Calculated properties

Formula  Case  Theory  Remark  Result
MoOI2 adsorbate on Mo5Si3(110), Si-terminated  -  optB88-vdW//rev-vdW-DF2  the same calculation in rev-vdW-DF2 missed its lab check  ΔE_ads (negative for stable adsorption) -4.67 eV; ΔE_form (ref. Mo(s), HI(g), H2O(g), H2(g)) -4.02 eV
HfCl4 on β-Si3N4(0001) (6.0 F/nm², 6.0 NH/nm²)  coverage 0.67 per nm², intact  r²SCAN+rVV10  not checked against measurements  binding energy to the surface (negative if bound) -0.66 eV
Al(N(CH3)2)2(acac) adsorbed on Al-terminated θ-CuAl2(001)  acac: acetylacetonate  RPBE//rev-vdW-DF2  the same calculation in rev-vdW-DF2 missed its lab check  ΔE_ads (negative for stable adsorption) -0.63 eV; ΔEf (vs. Al(s), CH4(g), H2O(g), NH3(g), H2(g)) 8.24 eV
RuO4 on an a-InGaZnO4 surface with an OH density of 6.9 nm⁻²  coverage 0.86 per nm², intact  rev-vdW-DF2//r²SCAN+rVV10  not checked against measurements; one small patch, and a learned potential made the glass; the surface is metastable, as it has a lower form  binding energy to the surface (negative if bound) -0.64 eV
Mo((CH3)3CN)2(N(CH3)2)2 adsorbed on Mo(110) precovered with 1.1 (CH3)3CN per nm²  1.75 nm² cell  RPBE//rev-vdW-DF2  the same calculation in rev-vdW-DF2 missed its lab check on clean surfaces; an adsorbed state may be short-lived  ΔE_ads (negative for stable adsorption) 0.57 eV; ΔΔE_ads vs. clean surface (positive = weaker binding) 1.01 eV
SiI4 on the fully Si–H terminated Si(111) surface  coverage 0.87 per nm², intact  r²SCAN+rVV10  not checked against measurements  binding energy to the surface (negative if bound) -0.41 eV
CF4 adsorbed on hydroxylated bixbyite Y2O3(111) with 3.1 × 10¹⁴ bridging OH per cm²  coverage 0.52 per nm², intact  ωB97M-V//r²SCAN+rVV10  not checked against measurements  binding energy to the surface (negative if bound) -0.37 eV
Co(acac)2 adsorbed on Co(0001)  acac: acetylacetonate  RPBE//rev-vdW-DF2  the same calculation in rev-vdW-DF2 missed its lab check  ΔE_ads (negative for stable adsorption) 1.26 eV; ΔE_form (ref. Co(s), CH4(g), H2O(g), H2(g)) 14.31 eV